r2SCAN gives B20 CoSi (space group P2$_1$3) a root-mean-square Fermi velocity of 1.49 10⁵ m/s, a plasma frequency along a of 0.88 eV, a plasma frequency along b of 0.88 eV and a plasma frequency along c of 0.88 eV.

r2SCAN gives the rubidium platinum selenide RbPt$_2$Se$_3$ (space group R-3m) a net moment of 0.0 μB/atom.

HSE06 gives the cesium telluride Cs$_2$Te$_3$ (space group Cmc2$_1$) a calculated least direct gap of 1.30 eV and a calculated band gap with spin-orbit coupling of 1.15 eV.

r²SCAN+U gives Li$_4$CoMn$_3$(PO$_4$)$_4$ (space group Pm) (remark: without LO-TO splitting) a top optical phonon of 1131 cm-1.